Within optB86b-vdW, the (110) surface of RuIrO4 in I41md (8.9 Å film) is found to have an electronic density of states near the Fermi level (within about 0.2 eV) of 0.781 states/eV per atom. Within HSE06 hybrid DFT, the (100) surface of Hf4TiN5 in I4/m (10.6 Å film) is found to have an electronic density of states near the Fermi level (within about 0.2 eV) of 0.315 states/eV per atom. Within BEEF-vdW, the (110) surface of AuSn4 in I41/a (6.6 Å film) is found to have an electronic density of states near the Fermi level (within about 0.2 eV) of 0.493 states/eV per atom. The (11-20) facet of Hf2NbMoC4 in R3m (6.4 Å thick) was studied in HSE06 hybrid DFT, where its electronic density of states near the Fermi level (within about 0.2 eV) equals 0.297 states/eV per atom. Co2AgAl in P-6m2 was studied in HSE06 hybrid DFT, where its electronic density of states near the Fermi level (within about 0.2 eV) equals 0.323 states/eV per atom, its spin polarization near E_F equals -17.97 % and its highest spin moment of any atom equals 1.917 Bohr magnetons. Zr4CN3 in P-3m1 was studied in GGA-PBEsol, where its electronic density of states near the Fermi level (within about 0.2 eV) equals 0.273 states/eV per atom. A (100)-oriented film of SrIn2Bi (ca. 10 Å thick, in the ordered crystal's own setting, outermost In sites occupied by Al) was studied in r2SCAN meta-GGA, where its electronic density of states near the Fermi level (within about 0.2 eV) equals 0.464 states/eV per atom. Within r2SCAN+SOC, Ba3Ga2Ge2 in Immm is found to have an electronic density of states near the Fermi level (within about 0.2 eV) of 0.335 states/eV per atom. Within mBEEF, a (110)-oriented film of ScHf3Pt2 (film thickness ~8 Å, plane indexed on the ordered lattice) is found to have an electronic density of states near the Fermi level (within about 0.2 eV) of 0.880 states/eV per atom. Within MS1, the (001) surface of Ni2SnSb in Pmmn (13.5 Å film) is found to have an electronic density of states near the Fermi level (within about 0.2 eV) of 0.563 states/eV per atom. The (110) surface of ScHfRuCo in F-43m (4.4 Å film) was studied in HISS+SOC, where its electronic density of states near the Fermi level (within about 0.2 eV) equals 0.502 states/eV per atom. Within r2SCAN+rVV10, V5Cu in Cmmm is found to have an electronic density of states near the Fermi level (within about 0.2 eV) of 1.123 states/eV per atom. The (100) facet of CaHfIr in P4/nmm (9.0 Å thick) was studied in vdW-DF-C09, where its electronic density of states near the Fermi level (within about 0.2 eV) equals 0.945 states/eV per atom. Within r2SCAN meta-GGA, the (100) surface of Mg2ScZn in I4/mmm (9.0 Å film) is found to have an electronic density of states near the Fermi level (within about 0.2 eV) of 0.595 states/eV per atom. The (10-10) facet of Ni3Sn-type Ti3In (5.1 Å thick) was studied in r2SCAN meta-GGA, where its electronic density of states near the Fermi level (within about 0.2 eV) equals 1.067 states/eV per atom. Within BLYP, the (110) facet of V3Ag2 in I4/mmm (6.4 Å thick) is found to have an electronic density of states near the Fermi level (within about 0.2 eV) of 0.827 states/eV per atom. Co4Pd in P-3m1 was studied in r2SCAN meta-GGA, where its electronic density of states near the Fermi level (within about 0.2 eV) equals 0.594 states/eV per atom, its spin polarization near E_F equals -56.30 %, its Voigt–Reuss–Hill shear modulus equals 83.04 GPa, its Young's modulus (Voigt–Reuss–Hill average) equals 220.1 GPa, its C11 equals 355.1 GPa and its C12 equals 170.6 GPa. Within DFT-LDA, the (11-20) facet of Mg3Pd in P6_3/mmc (6.9 Å thick) is found to have an electronic density of states near the Fermi level (within about 0.2 eV) of 0.491 states/eV per atom. BaCu2Al in P6_3/mmc was studied in optPBE-vdW, where its electronic density of states near the Fermi level (within about 0.2 eV) equals 0.573 states/eV per atom. Within DFT-LDA, the (100) surface of TaNbSn in I4mm (5.3 Å film) is found to have an electronic density of states near the Fermi level (within about 0.2 eV) of 0.976 states/eV per atom. Within r2SCAN meta-GGA, the (110) facet of TiPdNiSn in F-43m (11.0 Å thick) is found to have an electronic density of states near the Fermi level (within about 0.2 eV) of 0.840 states/eV per atom. The (100) facet of HfCu4Zn4 in I4/mmm (12.6 Å thick) was studied in r2SCAN meta-GGA, where its electronic density of states near the Fermi level (within about 0.2 eV) equals 0.373 states/eV per atom. Within GGA-PBEsol, the (110) facet of Mg4Ag5Sn in P4/mmm (9.6 Å thick) is found to have an electronic density of states near the Fermi level (within about 0.2 eV) of 0.340 states/eV per atom. Hf2Zr2NbN5 in Imm2 was studied in GGA-PBEsol, where its electronic density of states near the Fermi level (within about 0.2 eV) equals 0.361 states/eV per atom, its Voigt–Reuss–Hill shear modulus equals 160.5 GPa, its Young's modulus (Voigt–Reuss–Hill average) equals 405.3 GPa, its ν_VRH equals 0.263, its isotropic aggregate V_P equals 6.977 km s⁻¹ and its isotropic aggregate V_S equals 3.957 km s⁻¹.